{"compound": "amorphous In-Ga oxide (In:Ga = 3:1)", "system": "O atom (bonded to 3 In and 1 Ga at 1.93 to 2.22 Å), defect-free, quenched sample 3", "method": "r²SCAN", "remark": "such values missed their lab check; a learned potential made the glass", "¹⁷O quadrupolar coupling constant C_Q [MHz]": -3.56, "asymmetry η_Q of the quadrupole coupling tensor": 0.07}
{"compound": "amorphous In2O3", "system": "O atom (bonded to 4 In at 2.12 to 2.24 Å), defect-free, quenched sample 3", "method": "LAK on r²SCAN geometries", "remark": "such values missed their lab check; a learned potential made the glass", "¹⁷O quadrupolar coupling constant C_Q [MHz]": 2.30}
{"compound": "InGaZnO4 quenched into the amorphous state at 270 K ps⁻¹", "system": "O atom (bonded to 3 In and 1 Zn; 3.06 Å from the defect) at an O vacancy (charge 0; the missing O was bonded to 1 In, 1 Ga and 1 Zn; nearest metals Zn at 1.3 Å, Ga at 2.0 Å, In at 2.4 Å, Ga at 3.2 Å and Ga at 3.5 Å)", "method": "r²SCAN", "remark": "such values missed their lab check; a learned potential made the glass", "¹⁷O quadrupolar coupling constant C_Q [MHz]": 2.00, "asymmetry η_Q of the quadrupole coupling tensor": 0.73}
{"compound": "amorphous In-Ga-Zn-O (In:Ga:Zn = 4:2:3)", "system": "O atom (bonded to 1 In, 1 Ga and 1 Zn; 3.19 Å from the defect) at an O vacancy holding one H (charge +1; as H on metal; the missing O was bonded to 2 In and 1 Zn; nearest metals In at 2.0 Å, Zn at 2.1 Å, In at 2.1 Å, Ga at 3.5 Å and In at 3.5 Å)", "method": "r²SCAN", "remark": "such values missed their lab check; a learned potential made the glass", "¹⁷O quadrupolar coupling constant C_Q [MHz]": 4.17, "asymmetry η_Q of the quadrupole coupling tensor": 0.85}
{"compound": "amorphous In-Zn oxide (In:Zn = 2:1)", "system": "O atom (neighbours Zn at 1.96 Å (which has 4 O), In at 2.16 Å (5 O), In at 2.31 Å (5 O), In at 2.38 Å (6 O); 2.37 Å from the defect) at an O vacancy (charge +2; the missing O was bonded to 4 In; nearest metals In at 2.0 Å, In at 2.1 Å, In at 2.3 Å, In at 2.6 Å and In at 3.4 Å)", "method": "r²SCAN", "remark": "such values missed their lab check; a learned potential made the glass", "¹⁷O quadrupolar coupling constant C_Q [MHz]": -1.48, "asymmetry η_Q of the quadrupole coupling tensor": 0.62}
{"compound": "amorphous In-Ga-Zn-O (In:Ga:Zn = 2:1:1)", "system": "O atom (bonded to 3 In and 1 Zn at 2.08 to 2.45 Å), pristine, quenched model 6", "method": "LAK on r²SCAN geometries", "remark": "such values missed their lab check; a learned potential made the glass", "¹⁷O quadrupolar coupling constant C_Q [MHz]": 4.18}
{"compound": "amorphous In-Ga-Zn oxide (In:Ga:Zn = 2:2:1)", "system": "O atom (bonded to 3 In and 1 Ga; 2.52 Å from the defect) at interstitial H (charge +1; as a hydroxyl; nearest metals In at 2.5 Å, In at 2.7 Å, In at 2.7 Å, In at 2.7 Å and Zn at 2.7 Å)", "method": "r²SCAN", "remark": "such values missed their lab check; a learned potential made the glass; includes a lasting rearrangement of the glass; the sign means little, as η is near 1", "¹⁷O quadrupolar coupling constant C_Q [MHz]": 1.61, "asymmetry η_Q of the quadrupole coupling tensor": 0.96}
{"compound": "amorphous indium-zinc oxide (5:1 In:Zn)", "system": "O atom (bonded to 3 In and 1 Zn at 2.05 to 2.30 Å), pristine, quenched model 1", "method": "LAK on r²SCAN geometries", "remark": "such values missed their lab check; a learned potential made the glass", "¹⁷O quadrupolar coupling constant C_Q [MHz]": 2.79}
{"compound": "amorphous In-Ga-Zn-O (In:Ga:Zn = 1:1:2)", "system": "O atom (bonded to 2 In and 2 Zn; 2.83 Å from the defect) at an O vacancy holding one H (charge -1; as H on metal; the missing O was bonded to 1 In, 1 Ga and 2 Zn; nearest metals Zn at 1.9 Å, Zn at 1.9 Å, In at 2.5 Å, Ga at 2.9 Å and In at 3.4 Å)", "method": "r²SCAN", "remark": "such values missed their lab check; a learned potential made the glass; it may ionize in a larger cell; metals trap two of the electrons, and in HSE06 such forms are almost never as stable as charge +1; includes a lasting rearrangement of the glass", "¹⁷O quadrupolar coupling constant C_Q [MHz]": -1.65, "asymmetry η_Q of the quadrupole coupling tensor": 0.54}
{"compound": "amorphous In-Ga-Zn oxide (In:Ga:Zn = 2:3:1)", "system": "O atom (bonded to 4 In; to 3 In without the defect; 3.99 Å from the defect) at interstitial H (charge -1; as H on metal; nearest metals In at 1.8 Å, In at 2.1 Å, Ga at 2.9 Å, In at 3.0 Å and Ga at 3.4 Å)", "method": "HSE06 on r²SCAN geometries", "remark": "such values missed their lab check; a learned potential made the glass; usually not the lowest form at this charge; the sign means little, as η is near 1", "¹⁷O quadrupolar coupling constant C_Q [MHz]": -2.99}
{"compound": "amorphous In-Zn oxide (In:Zn = 1:3)", "system": "O atom (bonded to 1 In and 3 Zn; 2.63 Å from the defect) at an O vacancy (charge 0; the missing O was bonded to 1 In and 3 Zn; nearest metals Zn at 1.7 Å, Zn at 1.9 Å, In at 2.2 Å, Zn at 2.4 Å and Zn at 3.1 Å)", "method": "r²SCAN", "remark": "such values missed their lab check; a learned potential made the glass; it may ionize in a larger cell", "¹⁷O quadrupolar coupling constant C_Q [MHz]": 4.85, "asymmetry η_Q of the quadrupole coupling tensor": 0.48}
{"compound": "amorphous In-Ga oxide (In:Ga = 1:1)", "system": "O atom (bonded to 3 In and 1 Ga at 1.85 to 2.49 Å), defect-free, quenched sample 3", "method": "LAK on r²SCAN geometries", "remark": "such values missed their lab check; a learned potential made the glass", "¹⁷O quadrupolar coupling constant C_Q [MHz]": -3.29}
{"compound": "amorphous In-Ga oxide (In:Ga = 1:5)", "system": "O atom (bonded to 3 Ga; 2.58 Å from the defect) at an O vacancy (charge +2; the missing O was bonded to 3 Ga; nearest metals Ga at 2.0 Å, Ga at 2.1 Å, Ga at 2.5 Å, In at 3.0 Å and Ga at 3.3 Å)", "method": "HSE06 on r²SCAN geometries", "remark": "such values missed their lab check; a learned potential made the glass", "¹⁷O quadrupolar coupling constant C_Q [MHz]": 7.22}
{"compound": "amorphous indium-gallium oxide (2:1 In:Ga)", "system": "O atom (bonded to 2 In and 1 Ga; to 3 In and 1 Ga without the defect; 2.78 Å from the defect) at an O vacancy holding one H (charge -1; as H on metal; the missing O was bonded to 3 In and 1 Ga; nearest metals In at 1.7 Å, Ga at 2.2 Å, In at 2.2 Å, Ga at 2.5 Å and Ga at 3.5 Å)", "method": "LAK on r²SCAN geometries", "remark": "such values missed their lab check; a learned potential made the glass; metals trap two of the electrons, and in HSE06 such forms are almost never as stable as charge +1", "¹⁷O quadrupolar coupling constant C_Q [MHz]": 4.12}
{"compound": "amorphous In-Ga-Zn-O (In:Ga:Zn = 10:1:1)", "system": "O atom (bonded to 2 In and 1 Ga at 1.82 to 2.28 Å), pristine, quenched model 1", "method": "r²SCAN", "remark": "such values missed their lab check; a learned potential made the glass", "¹⁷O quadrupolar coupling constant C_Q [MHz]": -4.61, "asymmetry η_Q of the quadrupole coupling tensor": 0.86}
{"compound": "amorphous In-Ga-Zn-O (In:Ga:Zn = 5:1:3)", "system": "O atom (bonded to 2 In, 1 Ga and 1 Zn; 3.21 Å from the defect) at an O vacancy holding one H (charge +1; as H on metal; the missing O was bonded to 3 In and 1 Zn; nearest metals In at 1.9 Å, In at 2.5 Å, In at 2.5 Å, Zn at 2.6 Å and In at 3.3 Å)", "method": "HSE06 on r²SCAN geometries", "remark": "such values missed their lab check; a learned potential made the glass; includes a lasting rearrangement of the glass", "¹⁷O quadrupolar coupling constant C_Q [MHz]": 1.35}
{"compound": "amorphous In-Ga-Zn-O (In:Ga:Zn = 1:2:1)", "system": "O atom (bonded to 1 Ga and 2 Zn; 2.84 Å from the defect) at an O vacancy holding one H (charge +1; as H on metal; the missing O was bonded to 3 Ga; nearest metals Ga at 1.7 Å, Ga at 2.7 Å, Zn at 3.2 Å, Ga at 3.3 Å and Zn at 3.5 Å)", "method": "r²SCAN", "remark": "such values missed their lab check; a learned potential made the glass", "¹⁷O quadrupolar coupling constant C_Q [MHz]": 4.31, "asymmetry η_Q of the quadrupole coupling tensor": 0.72}
{"compound": "amorphous In-Ga-Zn oxide (In:Ga:Zn = 3:2:1)", "system": "O atom (neighbours Ga at 1.89 Å (which has 4 O), In at 2.10 Å (5 O), In at 2.13 Å (4 O); 2.52 Å from the defect) at interstitial H (charge -1; as H on metal; nearest metals Zn at 1.8 Å, In at 1.9 Å, Ga at 2.9 Å, Zn at 3.1 Å and In at 3.1 Å)", "method": "HSE06 on r²SCAN geometries", "remark": "such values missed their lab check; a learned potential made the glass; usually not the lowest form at this charge", "¹⁷O quadrupolar coupling constant C_Q [MHz]": 6.10, "asymmetry η_Q of the quadrupole coupling tensor": 0.28}
{"compound": "amorphous Ga2O3", "system": "O atom (bonded to 3 Ga; 3.02 Å from the defect) at interstitial H (charge -1; as H on metal; nearest metals Ga at 1.6 Å, Ga at 2.1 Å, Ga at 2.8 Å, Ga at 2.8 Å and Ga at 3.5 Å)", "method": "r²SCAN", "remark": "such values missed their lab check; a learned potential made the glass; usually not the lowest form at this charge", "¹⁷O quadrupolar coupling constant C_Q [MHz]": 5.68, "asymmetry η_Q of the quadrupole coupling tensor": 0.25}
{"compound": "amorphous In-Ga-Zn-O (In:Ga:Zn = 3:1:1)", "system": "O atom (bonded to 2 In, 1 Ga and 1 Zn; 3.39 Å from the defect) at an O vacancy (charge 0; the missing O was bonded to 3 In; nearest metals In at 1.9 Å, In at 1.9 Å, In at 2.0 Å, Ga at 3.5 Å and In at 3.8 Å)", "method": "HSE06 on r²SCAN geometries", "remark": "such values missed their lab check; a learned potential made the glass", "¹⁷O quadrupolar coupling constant C_Q [MHz]": 2.95}
{"compound": "amorphous Ga-Zn oxide (Ga:Zn = 1:2)", "system": "O atom (bonded to 1 Ga and 2 Zn; 4.00 Å from the defect) at an O vacancy holding one H (charge +1; as H on metal; the missing O was bonded to 4 Zn; nearest metals Zn at 1.8 Å, Zn at 2.0 Å, Zn at 2.5 Å, Zn at 3.0 Å and Ga at 3.0 Å)", "method": "HSE06 on r²SCAN geometries", "remark": "such values missed their lab check; a learned potential made the glass", "¹⁷O quadrupolar coupling constant C_Q [MHz]": 5.24}
{"compound": "amorphous In-Zn oxide (In:Zn = 1:5)", "system": "O atom (bonded to 4 Zn; 3.77 Å from the defect) at interstitial H (charge +1; as a hydroxyl; nearest metals Zn at 2.3 Å, Zn at 2.4 Å, Zn at 2.4 Å, Zn at 2.5 Å and Zn at 2.9 Å)", "method": "HSE06 on r²SCAN geometries", "remark": "such values missed their lab check; a learned potential made the glass; includes a lasting rearrangement of the glass", "¹⁷O quadrupolar coupling constant C_Q [MHz]": 3.37}
{"compound": "amorphous In-Ga-Zn-O (In:Ga:Zn = 1:1:4)", "system": "O atom (bonded to 1 In, 1 Ga and 1 Zn at 1.81 to 2.34 Å), pristine, quenched model 4", "method": "r²SCAN with semicore states", "remark": "such values missed their lab check; a learned potential made the glass", "¹⁷O quadrupolar coupling constant C_Q [MHz]": 4.78}
{"compound": "amorphous In-Ga-Zn oxide (In:Ga:Zn = 4:1:1)", "system": "O atom (bonded to 2 In and 1 Ga; 3.98 Å from the defect) at an O vacancy holding one H (charge -1; as H on metal; the missing O was bonded to 2 In and 1 Ga; nearest metals In at 1.7 Å, In at 1.8 Å, In at 2.1 Å, In at 3.0 Å and In at 3.6 Å)", "method": "HSE06 on r²SCAN geometries", "remark": "such values missed their lab check; a learned potential made the glass; it may ionize in a larger cell; metals trap two of the electrons, and in HSE06 such forms are almost never as stable as charge +1", "¹⁷O quadrupolar coupling constant C_Q [MHz]": 5.20}